Compound; System; Method; Remark; log₁₀(D / cm² s⁻¹) at 100 °C for E_F = E_CBM, including trapping at q = -1; log₁₀(D / cm² s⁻¹) at 200 °C for E_F = E_CBM, including trapping at q = -1; log₁₀(D / cm² s⁻¹) at 300 °C for E_F = E_CBM, including trapping at q = -1; log₁₀(D / cm² s⁻¹) at 400 °C for E_F = E_CBM, including trapping at q = -1
interstitial H in amorphous In-Ga-Zn-O with an In:Ga:Zn atomic ratio of 1:2:1; 171-atom cell, configuration 8; DD-PBE0 + transition-state theory with r2SCAN prefactors; "a learned potential made the glass; the activation energy is too high, to judge by measurements"; -28.6; -22.8; -19.1; -16.4